DFT results

YAuO$_{3}$ in Pbcm by r2SCAN with the gap of HSE06, with independent particles => highest principal refractive index n$_{max}$ (532 nm) 2.53
BaSrZnWO6 in F-43m by r2SCAN with the gap of HSE06, with independent particles => highest principal refractive index n$_{max}$ (532 nm) 2.17